PBE+rVV10L gives InGa3Se4 (P3m1) (-0.75% uniaxial strain along [11-20]) a calculated electronic band gap of 0.6 eV.